Simulation summary

Compound  System  Method  Remark  Ti share of the CB edge [%]  Energy of the minority-spin conduction band edge relative to the majority-spin edge [eV]
In-site-doped InP (F-43m) with 6.1×10²⁰ Ti atoms per cm³ (3.12% of that sublattice)  neutral dopants repeated periodically, r2SCAN-rVV10 lattice constants of the undoped host, site symmetry -42m, SOC neglected  LAK on r2SCAN geometries  not checked against measurements; another form is close in energy, and other methods may prefer it  0.4  0.004